Computed values

At the SOGGA11 level, Sr2Bi2O2S3 in #12 (remark: doubtful: it includes the strain energy of another functional's geometry) shows a ΔHf of -1.25 eV per atom.

At the PET-OMat-S (machine-learned potential) level, Ta4Co3Ir3Al6 in Fmm2 shows a ΔHf of -0.36 eV per atom.